C solute atom in the [001]-tilt Σ5 (310) symmetric grain boundary of bcc Ta (lowest-energy site, one solute atom per 1.04 nm²) was studied in DFT (r2SCAN), where its nearest Ta neighbour distance from the C solute equals 2.13 angstrom, its Bader partial charge of the C impurity atom equals -1.95 e and its Voronoi atomic volume of segregated C equals 10.6 Å^3.